First-principles data

| crystal | symmetry | case | theory | remark | result | experiment |
|---|---|---|---|---|---|---|
| chalcopyrite copper indium diselenide | - | Zn_In, 1 in 8 | DFT (PBEsol) | - | substitution energy E_sub 0.02 eV | - |
| Ge5SiC2 | P3m1 | - | DFT (PBEsol) | - | cell parameter a 3.587 angstrom; c 12.03 angstrom | - |
| As₂CaPd₂ | - | (100) thin film, about 9 Å thick (on the ordered crystal's own axes), with Si for the outermost As | DFT (r2SCAN) | doubtful | density of states N(E) averaged over approximately EF ± 0.2 eV 0.559 states/eV per atom | - |
| Al₅InP₆ | Cm | (010)-oriented surface, 17.6 Å film | hybrid DFT (HSE06) | - | calculated direct gap Eg,dir 2.291 eV | - |
| Mg4AgAu3 | Im-3m | - | DFT (r2SCAN) | - | formation energy per atom -0.53 eV/atom | - |
| GeO₈Si₂Sn | P1 | - | PBE+D3(BJ) | - | mixing energy relative to GeSiO₄ and SnSiO₄ in the C2 structure -5.015 meV/atom | - |
| IrRu | P6̄m2 | (112̄0)-oriented surface, 6.8 Å film | DFT (PBE) | - | density of states N(E) averaged over approximately EF ± 0.2 eV 1.439 states/eV per atom | - |
| Hf₂O₈TiZr | P4̄2m | N_O (4-fold site), 1 in 16 | DFT (PBE) | - | cell parameter a 5.091 angstrom; c 5.102 angstrom; avg. dopant–NN distance 1.881 angstrom; volumetric strain based on volume per atom 0.681 % | - |
| C | Fmmm | neutral C vacancy, 24-atom cell, from the pure elements | PET-OMat-S (machine-learned potential) | doubtful: it includes the strain energy of another functional's geometry | formation enthalpy 7.48 eV | C (graphite, P63/mmc): vacancy formation energy = 7 eV (for C) |
| As₂Na₂Pt | Cmcm | - | DFT (PBE) | - | density of states N(E) averaged over approximately EF ± 0.4 eV 0.221 states/eV per atom | - |
| AlAs₂Ga₂Sb | Cm | - | HSE06@PBE | - | calculated Eg 1.02 eV | - |
| CO₂Ti₂ | I4̄m2 | (100)-oriented surface, 8.2 Å film | DFT (PBEsol) | - | average nearest-neighbor distance 1.889 angstrom; film thickness (nucleus to nucleus) 7.303 angstrom; minimum interatomic distance 1.764 angstrom | - |